DFT results

compound, symmetry, theory, result
CuSbTe, P213, r2SCAN meta-GGA, "Te 5s PDOS per atom integrated over occupied states 1.9; tellurium 5s band centre (filled states only, Fermi level at zero) -11.87 eV; Te 5p PDOS per atom integrated over occupied states 4.3; tellurium 5p band centre (filled states only, Fermi level at zero) -3.58 eV"
LiPbYS3, C2/m, r2SCAN meta-GGA, Pb 6s PDOS per atom integrated over occupied states 1.9; DOS-weighted average of E − E_VBM over occupied Pb 6s states -6.86 eV; Pb 6p PDOS per atom integrated over occupied states 1.4; Y 4d PDOS per atom integrated over occupied states 1.8; S 3p PDOS per atom integrated over occupied states 4.9; DOS-weighted average of E − E_VBM over occupied S 3p states -2.10 eV
La9Al3N2, P-3m1, r2SCAN meta-GGA, "N 2p PDOS per atom integrated over occupied states 3.8; nitrogen 2p band centre (filled states only, Fermi level at zero) -3.57 eV"
Mo2SeS3, P-6m2, r2SCAN+rVV10, Mo 4d PDOS per atom integrated over occupied states 5.2; DOS-weighted average of E − E_VBM over occupied Mo 4d states -3.50 eV; Se 4p PDOS per atom integrated over occupied states 4.2; DOS-weighted average of E − E_VBM over occupied Se 4p states -3.33 eV; S 3p PDOS per atom integrated over occupied states 4.3; DOS-weighted average of E − E_VBM over occupied S 3p states -3.98 eV
Ta2Ir2InSb, I-42d, r2SCAN meta-GGA, In 5p PDOS per atom integrated over occupied states 2.5; DOS-weighted average of E − E_VBM over occupied In 5p states -2.58 eV; Sb 5s PDOS per atom integrated over occupied states 1.5; DOS-weighted average of E − E_VBM over occupied Sb 5s states -10.47 eV; Sb 5p PDOS per atom integrated over occupied states 3.5; DOS-weighted average of E − E_VBM over occupied Sb 5p states -4.10 eV
Y2CuAgGa2, P3m1, r2SCAN meta-GGA, "Y 4d PDOS per atom integrated over occupied states 2.1; yttrium 4d band centre (filled states only, Fermi level at zero) -2.32 eV; Cu 3d PDOS per atom integrated over occupied states 9.7; copper 3d band centre (filled states only, Fermi level at zero) -3.16 eV; Ag 4d PDOS per atom integrated over occupied states 9.7; silver 4d band centre (filled states only, Fermi level at zero) -5.44 eV"
BaAgAuSn2, I-4m2, r2SCAN meta-GGA, "Sn 5s PDOS per atom integrated over occupied states 1.6; tin 5s band centre (filled states only, Fermi level at zero) -7.35 eV; Sn 5p PDOS per atom integrated over occupied states 3.3; tin 5p band centre (filled states only, Fermi level at zero) -2.55 eV"
TlVAsI6, P312, r2SCAN+U+rVV10, Tl 6s PDOS per atom integrated over occupied states 2.0; DOS-weighted average of E − E_VBM over occupied Tl 6s states -4.43 eV; Tl 6p PDOS per atom integrated over occupied states 1.0; V 3d PDOS per atom integrated over occupied states 3.7; DOS-weighted average of E − E_VBM over occupied V 3d states -0.83 eV; As 4s PDOS per atom integrated over occupied states 2.0
Rb2SnF8, C2/m, r2SCAN meta-GGA, Rb 4p PDOS per atom integrated over occupied states 6.0; DOS-weighted average of E − E_VBM over occupied Rb 4p states -6.34 eV; Sn 5s PDOS per atom integrated over occupied states 0.5; DOS-weighted average of E − E_VBM over occupied Sn 5s states -4.68 eV; Sn 5p PDOS per atom integrated over occupied states 0.7; DOS-weighted average of E − E_VBM over occupied Sn 5p states -2.40 eV
HgGa2Br8, C2/m, r2SCAN+rVV10, Hg 5d PDOS per atom integrated over occupied states 10; DOS-weighted average of E − E_VBM over occupied Hg 5d states -5.58 eV; Ga 4s PDOS per atom integrated over occupied states 1.0; DOS-weighted average of E − E_VBM over occupied Ga 4s states -7.16 eV; Ga 4p PDOS per atom integrated over occupied states 1.6; Br 4p PDOS per atom integrated over occupied states 5.3
orthorhombic barium cerate, Pnma, r2SCAN meta-GGA, O 2p PDOS per atom integrated over occupied states 4.9; DOS-weighted average of E − E_VBM over occupied O 2p states -1.35 eV
CoV2Te6, C2/m, r2SCAN+rVV10, "Te 5p PDOS per atom integrated over occupied states 4.2; tellurium 5p band centre (filled states only, Fermi level at zero) -3.01 eV"
ScCoCu, Imma, r2SCAN meta-GGA, "Sc 3d PDOS per atom integrated over occupied states 1.9; scandium 3d band centre (filled states only, Fermi level at zero) -2.17 eV; Co 3d PDOS per atom integrated over occupied states 7.9; cobalt 3d band centre (filled states only, Fermi level at zero) -2.20 eV; Cu 3d PDOS per atom integrated over occupied states 9.7; copper 3d band centre (filled states only, Fermi level at zero) -3.55 eV"
CsNaC2, Pbcm, r2SCAN meta-GGA, Cs 5p PDOS per atom integrated over occupied states 5.9; DOS-weighted average of E − E_VBM over occupied Cs 5p states -7.90 eV; C 2p PDOS per atom integrated over occupied states 3.3; DOS-weighted average of E − E_VBM over occupied C 2p states -1.23 eV
Zr4Fe3Rh, Pmmm, r2SCAN meta-GGA, "Zr 4d PDOS per atom integrated over occupied states 3.1; zirconium 4d band centre (filled states only, Fermi level at zero) -2.25 eV; Fe 3d PDOS per atom integrated over occupied states 6.9; iron 3d band centre (filled states only, Fermi level at zero) -1.71 eV; Rh 4d PDOS per atom integrated over occupied states 8.3; rhodium 4d band centre (filled states only, Fermi level at zero) -3.20 eV"
CsPrS2, P6_3/mmc, r2SCAN+rVV10, Cs 5p PDOS per atom integrated over occupied states 6.0; DOS-weighted average of E − E_VBM over occupied Cs 5p states -7.65 eV; Pr 5d PDOS per atom integrated over occupied states 1.7; S 3p PDOS per atom integrated over occupied states 4.9; DOS-weighted average of E − E_VBM over occupied S 3p states -1.08 eV
Sr6As2PI3, C2/m, r2SCAN+rVV10, I 5p PDOS per atom integrated over occupied states 5.7; DOS-weighted average of E − E_VBM over occupied I 5p states -3.70 eV
YPt7Sn2Ge2, I4/mmm, r2SCAN meta-GGA, "Sn 5p PDOS per atom integrated over occupied states 2.3; tin 5p band centre (filled states only, Fermi level at zero) -3.16 eV; Ge 4s PDOS per atom integrated over occupied states 1.6; germanium 4s band centre (filled states only, Fermi level at zero) -8.58 eV; Ge 4p PDOS per atom integrated over occupied states 2.5; germanium 4p band centre (filled states only, Fermi level at zero) -3.65 eV"
La10Re2Br15, P-1, r2SCAN+rVV10, Br 4p PDOS per atom integrated over occupied states 5.3; DOS-weighted average of E − E_VBM over occupied Br 4p states -5.07 eV
La3Cu4Zn4, Immm, r2SCAN meta-GGA, "Zn 3d PDOS per atom integrated over occupied states 9.9; zinc 3d band centre (filled states only, Fermi level at zero) -7.39 eV"
RaCa2Y6O12, P-6, r2SCAN meta-GGA, Y 4d PDOS per atom integrated over occupied states 1.2; DOS-weighted average of E − E_VBM over occupied Y 4d states -1.87 eV; O 2p PDOS per atom integrated over occupied states 5.1; DOS-weighted average of E − E_VBM over occupied O 2p states -1.28 eV
ErCoGe2, Cmcm, r2SCAN meta-GGA, "Ge 4p PDOS per atom integrated over occupied states 2.9; germanium 4p band centre (filled states only, Fermi level at zero) -3.63 eV"
InO2H, Pnnm, r2SCAN meta-GGA, In 5s PDOS per atom integrated over occupied states 0.6; DOS-weighted average of E − E_VBM over occupied In 5s states -4.49 eV; In 5p PDOS per atom integrated over occupied states 0.7; DOS-weighted average of E − E_VBM over occupied In 5p states -2.75 eV; O 2p PDOS per atom integrated over occupied states 4.9; DOS-weighted average of E − E_VBM over occupied O 2p states -2.08 eV
Mg3Au4Sn, Im-3m, r2SCAN meta-GGA, "Au 5d PDOS per atom integrated over occupied states 9.8; gold 5d band centre (filled states only, Fermi level at zero) -5.18 eV; Sn 5s PDOS per atom integrated over occupied states 1.7; tin 5s band centre (filled states only, Fermi level at zero) -7.90 eV; Sn 5p PDOS per atom integrated over occupied states 3.2; tin 5p band centre (filled states only, Fermi level at zero) -4.52 eV"